DFT results

Crystal	Case	Method	Remark	Result
Pca21-phase Hf0.5Zr0.5O2 doped with 3.12% Al and 3.12% Ga (cation-site basis) and containing 1.56% compensating O vacancies (O-site basis)	zero stress, one Hf15Zr15AlGaO63 special quasirandom structure (SQS)	HSE06	not checked against measurements	lattice constant a 5.254 Å; b 5.028 Å; unit-cell parameter c 5.064 Å
one Mg atom on free-standing pristine monolayer 1T-ZrS2	at the transition state for passing through	r²SCAN+rVV10	-	magnitude of z relative to the sheet midplane 0.00 Å; atoms-in-molecules (AIM) charge on Mg 1.65 e; shortest Mg–S distance d_min 2.42 Å; shortest Mg–Zr distance d_min 2.75 Å; ΔE_def(sheet) 4.36 eV